Calculated properties

distorted cubic TaN(100) without adsorbates, O atom (bonded to C, and to Ta of the surface) of intact adsorbed acetone, coverage = 0.65/nm2 / RPBE ΔSCF on r2SCAN+rVV10 geometries (remark: not checked against measurements; the thin slab distorts; the surface is metastable, as it has a lower form; the slab is probably too thin, so it may be 0.4 eV off) / core-level O 1s binding-energy shift (relative to O bonded to C in gaseous acetone, after adding the adsorbate-free surface's work function): -3.91 eV
monoclinic ZrO2 (No. 14), Nb–Y defect pair (NbZr–YZr), ground-state structure at each charge state q / DD-r2SCAN (remark: the supercell may bias an open shell's anisotropy; not checked against measurements) / dΔE_f/dε for (001) in-plane biaxial strain (positive in tension), q = -1, εF = 0 at the VBM: -108 meV/% / ∂E_form/∂ε for [100] uniaxial loading with free lateral relaxation, tensile strain positive, charge -1, Fermi energy at the VBM: -69 meV/%
bare (0001) surface of β-Si3N4 in a reconstructed form, one impact of a neutral 25 eV Ar atom, at normal incidence, aiming point 0.1 Å from the highest-lying atom (N), impact line 0.10 Å from top N and 1.47 Å from Si 0.6 Å deeper than the top, slab temperature 0 K, depths taken below the host's highest atom, negative above it / r2SCAN molecular dynamics (remark: one trajectory, not a mean) / E_kin,slab(t = 1.2 fs): 0.00 eV / E_kin,slab(t = 7.1 fs): 0.00 eV / E_kin,slab(t = 13.1 fs): 0.09 eV / E_kin,slab(t = 19.7 fs): 2.29 eV / E_kin,slab(t = 23 fs): 5.61 eV / E_kin,slab(t = 31.3 fs): 13.27 eV
F on N's site with added H near the interface of Al2O3 on GaN(0001), 0.4 Å from the Al2O3/Ga-face GaN(0001) interface (interface 1), on the GaN side / HSE (remark: one site in one model; this method missed its lab check) / energy of the +3/+1 transition level relative to the valence-band edge of GaN: 1.63 eV
reaction Ti(N(CH3)2)2Cl2* → Ti(N(CH3)2)Cl2* + N(CH3)2* on Al-terminated Al3Ti(110) precovered with 8.6 Cl per nm², slab cell with a surface area of 1.4 nm² / r2SCAN+rVV10//rev-vdW-DF2 (remark: the same calculation in rev-vdW-DF2 missed its lab check on clean surfaces' barriers; the surface itself rearranges; may include the slab's own magnetism; the program warned about an electronic state; may include a further rebuilding of the surface; the layer is metastable; only an estimate, as no saddle converged) / forward activation barrier from the adsorbed reactant: 3.32 eV / ETS relative to the gas-phase reactant: 2.64 eV
wurtzite GaN (P63mc), Si on Ga's site next to Zn on Ga's site, in its lowest form at each charge / r²SCAN (remark: not checked against measurements) / lowest eigenvalue of the elastic dipole tensor in charge state 0 (positive for lattice expansion): -5.3 eV / P2 (q = 0), elastic dipole tensor eigenvalue with P1 ≤ P2 ≤ P3 (positive for expansion): -5.1 eV / highest principal component of the elastic dipole tensor, P_max (charge state 0, positive for expansion of the host): -4.2 eV
TiCpCl3 adsorbed on Si-terminated C54-TiSi2(111) precovered with 5.1 I per nm², slab cell with a surface area of 1.36 nm² / rev-vdW-DF2 / longest Ti–C bond in the adsorbed species: 2.37 Å / adsorbate C–C bond length: 1.42 Å / r(Ti–Cl) within the adsorbate: 2.23 Å
O-site F dopant in amorphous InGaZnO (In/Ga/Zn = 1/1/4), on a fourfold-coordinated O site with Zn neighbors at 1.99, 2.03, 2.04 and 2.09 Å in the defect-free host / DD-PBE0 (remark: a learned potential made the glass; not checked against measurements; one site in one model) / Fermi level, counted upwards from the conduction band minimum, at which the ion takes two electrons and parts into a neutral O vacancy and a distant ion (charge +1): 0.45 eV
α-quartz GeO2 (P3121), Al on Ge's site next to Al on Ge's site, charge -1, spin 1/2, about C1 symmetry, nucleus: Ge with 4 O at 1.70 to 1.75 Å, 3.66 Å from the atom with the most spin / PBEsol on HSE06 geometries / ⁷³Ge quadrupolar coupling constant: 23.0 MHz / Voronoi spin population of the atom: 0.000 electrons
baddeleyite-type HfO2, Ti–N defect pair (Ti_Hf–N_i), M_tot = 1 μ_B at q = -2, M_tot = 0 μ_B at q = -3, metastable state at q = -2 / HISS (remark: one charge is never the lowest (negative U); the same atoms are lower as another defect; such values missed their lab check) / Eem^vert (e⁻ capture, initial q = -2): 1.35 eV / E_opt (vertical), electron photoionization to the conduction band from charge -3: 5.10 eV
Ta2N (P-31m), interstitial Pt / PBEsol on r2SCAN geometries (remark: not checked against measurements) / solution energy of Pt relative to bulk Pt: 5.71 eV
N2 O1 Si2 (No. 36), Al–B defect pair (AlSi–BSi), charge +1, spin 3/2, about C1 symmetry, nucleus: N with 2 Si at 1.77 Å and 1 Al at 1.90 Å, 2.99 Å from the atom with the most spin / r2SCAN on HSE06 geometries / e²Qq/h (¹⁴N): 3.50 MHz / Voronoi spin population of the atom: 0.634 electrons
Al7BN8 (Cm), Ag on B's site, an ordered alloy / HSE / minimum Ag–N interatomic distance in charge state +1: 2.14 Å / off-centre displacement of the Ag atom at charge +1: 0.11 Å / minimum Ag–N interatomic distance in charge state 0: 2.16 Å / off-centre displacement of the Ag atom at charge 0: 0.20 Å / minimum Ag–N interatomic distance in charge state -1: 2.16 Å / off-centre displacement of the Ag atom at charge -1: 0.14 Å
the aqueous cleavage of the Si-Si bond of SiH2F-SiH3 (a cluster model of silicon) by water (helped by H3PO4), 3 further explicit waters, etchant at 1 mol/L, associative path / PBE0-D3(BJ)/SMD//B3LYP-D4 (remark: this method missed its lab check; the change with temperature is unreliable; the vibrations don't confirm a saddle) / common logarithm of the transition-state theory (TST) rate per bond per second in 1 molar etchant at 80 °C: -3.7 / common logarithm of the transition-state theory (TST) rate per bond per second in 1 molar etchant at 160 °C: -2.3
Pt(111) clean surface, reaction MoOCl4 → MoOCl3* + Cl* (dissociative adsorption), in-plane supercell area 1.07 nm² / RPBE//r2SCAN+rVV10 (remark: r2SCAN+rVV10 missed its lab check on barriers; a barrierless path may exist; a higher saddle may lie on the way; its electronic state is in doubt; the path was followed in a higher electronic state; the saddle covers only a later part of the step) / E_act, measured from the start of the reaction coordinate: -0.01 eV / apparent barrier referenced to separated reactants: -0.18 eV / maximum uphill energy along the reaction pathway, from any state to any later one: 0.22 eV
atomic Al adsorbed on Al-terminated γ-TiAl(110) precovered with 17.5 Al per nm², 1.37 nm² cell / rev-vdW-DF2 / net atoms-in-molecules (AIM) charge of the adsorbate: -0.06 e / ΔWF on adsorption: -0.08 eV / highest-frequency harmonic mode of the adsorbate: 205 1/cm
clean Ti(0001) surface, C atom (in C2H6N; bonded to 3 H and N) of reacted SiMe2(NMe2)2 (split into C4H10NSi (on Ti), 2 × H (on Ti) and C2H6N (on Ti)), coverage = 0.84/nm2 / RPBE ΔSCF on r2SCAN+rVV10 geometries (remark: not checked against measurements; other products may be lower) / work-function-corrected C 1s BE shift (adsorbate-free surface Φ added) relative to C bonded to 3 H and N in gas-phase Me2Si(NMe2)2: -1.02 eV
F-covered Cu(100) at a coverage of 1.0 F atoms/nm², starting from the clean surface, 1.01 nm² slab cell / r2SCAN+rVV10 (remark: this method missed its lab check on level shifts) / WF: 4.89 eV / work function shift with respect to the unmodified surface: 0.30 eV
4H-SiC (P63mc), Al on Si's site next to B on C's site, 4H polytype, charge -1, spin 1/2, on the hexagonal site of Si and the quasi-cubic site of C, about Cs symmetry, nucleus: Al with 3 C at 1.96 Å and 1 B at 2.12 Å, part of the defect, 2.12 Å from the atom with the most spin / PBEsol on HSE06 geometries / ²⁷Al quadrupolar coupling constant: 9.11 MHz / Voronoi spin population of the atom: 0.127 electrons
CH2CH2OH adsorbed on the Ru(0001) surface precovered with 2.9 × 10^14 PF3/cm², slab cell with a surface area of 1.02 nm² / r2SCAN+rVV10//rev-vdW-DF2 (remark: the same calculation in rev-vdW-DF2 missed its lab check on clean surfaces) / E_f [CH4(g)/H2O(g)/H2(g) reference]: 1.06 eV / change in adsorbate binding energy from the clean surface (positive = weakened, negative = strengthened): -0.12 eV
amorphous In-Zn oxide (In:Zn = 5:1), In atom (neighbours O at 2.07, 2.14, 2.17, 2.22 and 2.34 Å; H at 1.82 Å; nearest metal In at 3.17 Å; 1.82 Å from the defect) at interstitial H (charge -1; as H on metal; nearest metals In at 1.8 Å, In at 1.9 Å, Zn at 2.2 Å, Zn at 3.5 Å and In at 3.5 Å) / r2SCAN ΔSCF (remark: not checked against measurements; a learned potential made the glass; usually not the lowest form at this charge; without the cell's charged background, about 0.2 eV higher per unit of positive charge) / In 3d BE shift vs. mean In BE of the defect-free film: -0.41 eV
Ni1 Si1 (No. 62), vacancy-mediated migration of Cd, at a Si lattice site with a paired Si vacancy, cell axes ordered b < a < c / optB86b-vdW on r2SCAN geometries (remark: not checked against measurements) / solute–vacancy binding energy (positive = attractive): 0.00 eV
protonolysis reaction VCl4 + (CH3)3CNH2 → V((CH3)3CNH)Cl3 + HCl in the gas phase / transition-state theory with Eckart tunneling on ωB97M-V//ωB97X-D3(BJ) (remark: this method missed its lab check on rates) / log10 per-collision reaction probability (HPL, 100 °C): -10.6 / log10 per-collision reaction probability (HPL, 200 °C): -9.5 / log10 per-collision reaction probability (HPL, 300 °C): -8.8 / log10 per-collision reaction probability (HPL, 400 °C): -8.3
HfZrO4 (Pc), N on O's site next to Ti on Hf's site, polar orthorhombic phase, Hf and Zr in alternate (001) planes, charge +3, on the O site with 2 Hf at 2.04 to 2.13 Å and 1 Zr at 2.17 Å, atom: Ti with 6 O at 1.91 to 2.23 Å and 1 N at 1.98 Å, part of the defect / HSE06 ΔSCF on r2SCAN geometries (remark: such values missed their lab check, which had only other elements) / Ti 2p XPS chemical shift vs. Ti on the Hf site (q = 0): -0.22 eV
sapphire (Al2O3), Bi-for-Al substitution, charge -1, spin 1/2, about C3 symmetry, nucleus: Al with 6 O at 1.88 to 1.99 Å, 3.2 Å from the atom with the most spin / HSE (remark: the isotropic part lacks core polarization) / smallest-magnitude principal component of A(²⁷Al): -1.70 MHz / aluminum-27 A-tensor principal value ranked second by magnitude: -1.70 MHz / largest-magnitude principal value of the ²⁷Al hyperfine tensor: 4.75 MHz
amorphous indium-gallium oxide (3:1 In:Ga), In atom (with a share of the trapped electrons; neighbours O at 2.06, 2.09, 2.11 and 2.25 Å; nearest metal In at 2.85 Å; 6.52 Å from the defect) at interstitial H (charge -1; as a hydroxyl; nearest metals In at 2.5 Å, In at 2.5 Å, In at 2.6 Å, In at 2.8 Å and In at 3.2 Å) / LAK on r2SCAN geometries (remark: such values missed their lab check, which had only other elements; a learned potential made the glass; metals trap two of the electrons, and in HSE06 such forms are almost never as stable as charge +1; includes a lasting rearrangement of the glass) / C_Q(¹¹⁵In): -244 MHz / electric field gradient asymmetry parameter: 0.56
exchange reaction WH2(O)Cl2(g) + BH3(g) → WH3(O)Cl(g) + BH2Cl(g) / collision-limit rate theory on CCSD(T)//ωB97X-D3(BJ) (remark: not checked against measurements; no saddle was found, and the real rate may be far lower) / log10 of the upper-bound bimolecular rate constant in cm³/(molecule·s) at 100 °C (high-pressure limit): -9.4 / log10 of the upper-bound bimolecular rate constant in cm³/(molecule·s) at 200 °C (high-pressure limit): -9.3 / log10 of the upper-bound bimolecular rate constant in cm³/(molecule·s) at 300 °C (high-pressure limit): -9.3 / log10 of the upper-bound bimolecular rate constant in cm³/(molecule·s) at 400 °C (high-pressure limit): -9.2
amorphous In-Ga oxide (In:Ga = 1:1), O atom (neighbours Ga at 1.99 Å (which has 5 O), In at 2.15 Å (5 O), In at 2.18 Å (6 O), In at 2.45 Å (5 O); 2.8 Å from the defect) at an O vacancy (charge +2; the missing O was bonded to 3 In; nearest metals In at 2.7 Å, In at 2.7 Å, Ga at 2.8 Å, In at 2.9 Å and In at 3.2 Å) / LAK ΔSCF on r2SCAN geometries (remark: not checked against measurements; a learned potential made the glass; without the cell's charged background, about 0.2 eV higher per unit of positive charge) / O 1s BE shift vs. mean O BE of the defect-free film: -0.12 eV
tungstenite (WS2) (No. 194), N–N defect pair (NS–NS), 2H polytype, at the measured lattice, charge 0, Cs symmetry, atom: one of the defect's two N, with 3 W as neighbours / r²SCAN / highest single-atom vibrational wavenumber with all other atoms frozen: 599 1/cm / second-highest vibrational wavenumber from the single-atom partial Hessian (all other atoms frozen): 587 1/cm / Einstein wavenumber along the softest principal axis (all other atoms fixed): 564 1/cm
zinc blende InP (No. 216), Mg–N defect pair (MgIn–NP), charge -1, atom: N with 1 Mg at 2.10 Å and 3 In at 2.23 Å, part of the defect / r2SCAN ΔSCF (remark: such values missed their lab check; one k-point can split like atoms by about 0.3 eV) / N 1s XPS chemical shift vs. N on the P site (q = 0): -0.55 eV / initial-state term of ΔEB(N 1s) (reference: N on the P site, defect charge 0): -0.70 eV / final-state contribution to the N 1s core-level shift relative to N on the P site in charge state 0: 0.15 eV
O vacancy near the amorphous SiO2/β-Ga2O3(-201) interface, 0.9 Å into the β-Ga2O3 from interface 2, total charge +1, reaction: H in the O vacancy → the vacancy + H on a nearby anion / HSE (remark: one path at one site in one model; not checked against measurements) / Ea (forward): 1.54 eV
Si (P63/mmc), hexagonal-diamond structure, in shear on (0001) along [1-100], other stresses relaxed / GGA-PBEsol / τ_true(γ = 21%): 7.56 GPa / τ_true(γ = 24.5%): 7.70 GPa / τ_true(γ = 28%): 7.42 GPa